DFT results

When LiHfSn [P6_3/mmc] is calculated with DFT-r2SCAN, the shear modulus μ is 67 GPa and the modulus of elasticity is 160 GPa. We ran r²SCAN+rVV10 on Y7Rh5Te8 [Amm2] and found that its shear modulus μ is 35 GPa and its modulus of elasticity is 89 GPa. When IrZn2In [Cmcm] is calculated with DFT-r2SCAN, the shear modulus μ is 26 GPa and the modulus of elasticity is 70 GPa. We ran r²SCAN+rVV10 on BaTbCuS3 [Cmcm] and found that its shear modulus μ is 34 GPa and its modulus of elasticity is 86 GPa. We ran DFT-r2SCAN on L21 Ru2VGa and found that its shear modulus μ is 131 GPa and its modulus of elasticity is 337 GPa. When ordered InTe0.5S0.5 [Pm] is calculated with r²SCAN+rVV10, the shear modulus μ is 11 GPa and the modulus of elasticity is 28 GPa. We ran r²SCAN+rVV10 on sodium cuprate(III) (NaCuO2) [Cmcm] and found that its shear modulus μ is 28 GPa and its modulus of elasticity is 72 GPa. We ran DFT-r2SCAN on L12 HfPt3 [Pm-3m] and found that its shear modulus μ is 119.3 GPa and its modulus of elasticity is 309 GPa. When EuMoCN [R3m] is calculated with DFT-PBE, the shear modulus μ is 113 GPa and the modulus of elasticity is 282 GPa. When chalcopyrite TlAgTe2 (without spin polarization) is calculated with r²SCAN+rVV10, the shear modulus μ is 12 GPa and the modulus of elasticity is 32 GPa. When PdPbSn [F-43m] is calculated with DFT-r2SCAN, the shear modulus μ is 17 GPa and the modulus of elasticity is 47 GPa. When Rb5Nb4VO15 [Pm] is calculated with r²SCAN+rVV10, the shear modulus μ is 30 GPa and the modulus of elasticity is 76 GPa. When LuCdAl [Imma] is calculated with DFT-r2SCAN, the shear modulus μ is 48 GPa and the modulus of elasticity is 121 GPa. When U2Ru2Sn [P4/mbm] is calculated with DFT-r2SCAN, the shear modulus μ is 32 GPa and the modulus of elasticity is 88 GPa. When RbZn2Sb2 [I4/mmm] is calculated with r²SCAN+rVV10, the shear modulus μ is 16 GPa and the modulus of elasticity is 40 GPa. We ran DFT-r2SCAN on breithauptite (NiSb) [P63/mmc] and found that its shear modulus μ is 59 GPa and its modulus of elasticity is 153 GPa. When BaMo3Te3 [P6_3/m] is calculated with r²SCAN+rVV10, the shear modulus μ is 33 GPa and the modulus of elasticity is 83 GPa. We ran DFT-r2SCAN on LuCoSi [P4/nmm] and found that its shear modulus μ is 76 GPa and its modulus of elasticity is 187 GPa. When BaCuZnAs2 [P4/nmm] is calculated with DFT-r2SCAN, the shear modulus μ is 28 GPa and the modulus of elasticity is 73 GPa. When Cr3Be [Pm-3n] is calculated with DFT-PBE, the shear modulus μ is 125 GPa and the modulus of elasticity is 317 GPa. When RbPbLu4Te4 [P6_3/mmc] is calculated with DFT-r2SCAN, the shear modulus μ is 27 GPa and the modulus of elasticity is 67 GPa. We ran DFT-r2SCAN on TiWC2 [P63/mmc] and found that its shear modulus μ is 232.7 GPa and its modulus of elasticity is 566 GPa. We ran r²SCAN+rVV10 on Tl2Bi2S [P-3m1] and found that its shear modulus μ is 10 GPa and its modulus of elasticity is 26 GPa. We ran r²SCAN+U on Mn3Al8O18 [R-3] and found that its shear modulus μ is 162 GPa and its modulus of elasticity is 399 GPa.